According to PET-MAD-S 1.6 (machine-learned potential), a Sr-for-K substitution (next to 6 Cl) in rhombohedral ordered KCl<sub>0.75</sub>Br<sub>0.25</sub> (space group R-3m) (+1% (0001) biaxial strain ({111} of the parent cubic lattice), 1 out of 16 replaced) has a substitution energy of -0.50 eV.

According to PBE, VTaO4 (space group Cmmm) has a density of states within about 0.2 eV of the Fermi level of 0.516 states/eV per atom, a spin polarisation near the Fermi level of 94.57 % and a largest spin moment on one atom of 1.755 μB.

At the PBE level, a (001) film of TiSi2 (about 7 Å thick, with W for the outermost Si) shows a density of states within about 0.2 eV of the Fermi level of 0.708 states/eV per atom.

At the SevenNet-0 (machine-learned potential) level, a 2D sheet of orthorhombic MoSeTe (space group Pnma) (1-layer) (remark: doubtful: it includes the strain energy of another functional's geometry) shows a formation energy of -0.46 eV per atom.

At the PBE level, the (110) surface of TaTiSi4 (space group F222) (6.2 Å film) (remark: doubtful: it includes the strain energy of another functional's geometry) shows a surface energy of 2.51 J/m².

According to PBE, the (0001) surface plane of beta-trigermanium tetranitride (space group P6<sub>3</sub>/m) (7.8 Å thick) has a mean distance to the nearest neighbour of 1.825 Å, a distance between the film's outermost nuclei of 6.945 Å and a shortest distance between two atoms of 1.757 Å.

At the PET-OMat-S (machine-learned potential) level, a neutral W-on-Mo antisite in orthorhombic TaWMoP<sub>3</sub> (space group Amm2) (30 atoms per supercell, pure elements as reference) shows a formation energy of 0.48 eV.

According to PBE, a Ta-for-Nb substitution in rhombohedral HfNbCN (space group R3m) (1 of 7 replaced) has a density of states within about 0.4 eV of the Fermi level of 0.302 states/eV per atom.